formula; case; method; remark; free-surface segregation energy from its most stable form, off the lattice sites beside an empty Cu site, in bulk CuAl2 (negative if bound) (solute on the TiN fracture surface) [eV]
Cl substituted at Cu sites of the θ-CuAl2(001)/TiN(001) coincidence interface, Al-terminated on the θ-CuAl2 side; one solute atom per 0.72 nm², matched at 1:4 surface cells, rotated by 0°, TiN strained by 0.3% and 0.3%; DFT (r2SCAN); "not checked against measurements; an idealized interface, with no sites tried inside the TiN"; -3.54